Computed values

[r2SCAN+U] NiCu₂TeO₆ (101) surface [I2₁2₁2₁, #24]: γ_surf = 1.03 J m⁻²
[r2SCAN] AuHf₁₅C₈N₈ (001) surface [P1, #1]: γ_surf = 1.97 J m⁻²
[r2SCAN] Zr₃SiO₈ (112) surface [I4̄2m, #121]: γ_surf = 1.54 J m⁻²
[r2SCAN] intermetallic LaPt₃ (210) surface [Pm3̄m, #221]: γ_surf = 1.18 J m⁻²
[PBEsol] intermetallic Zr₆Rh₇Ga₁₆ (211) surface [Fm3̄m, #225]: γ_surf = 1.72 J m⁻²
[r2SCAN] ZnAg₂SiTe₄ (110) surface [I4̄, #82]: γ_surf = 0.42 J m⁻²
[r2SCAN] intermetallic Mg₂Ag₅Ga₃ (331̄) surface [C2/c, #15]: γ_surf = 0.73 J m⁻²
[r2SCAN] lutetium aluminum oxide Lu₃AlO₆ [R3̄, #148], (213̄1) face: γ_surf = 1.45 J m⁻²
[r2SCAN] scandium niobium silicide ScNbSi [P4/nmm, #129], (001) face: γ_surf = 1.17 J m⁻²
[r2SCAN+rVV10] sodium tantalum nickel selenide Na₂TaNiSe₄ [C2/c, #15], (101̄) face: γ_surf = 0.23 J m⁻²
[r2SCAN] antiperovskite Sr3SnO [Pm-3m], (100) surface: γ_surf = 0.86 J m⁻²
[PBEsol] intermetallic PrNb₂Ir₂ (105) surface [I4/mmm, #139]: γ_surf = 1.95 J m⁻²
[r2SCAN+rVV10] clinopyroxene ZnSiO₃ (010) surface: γ_surf = 1.01 J m⁻²
[r2SCAN] orthorhombic LaGaO3 [Pnma], (001) surface: γ_surf = 1.35 J m⁻²
[r2SCAN] intermetallic Fe₂ReAl (001) surface [P4/mmm, #123]: γ_surf = 2.07 J m⁻²
[r2SCAN] intermetallic WMo (130) surface [Cmmm, #65]: γ_surf = 3.58 J m⁻²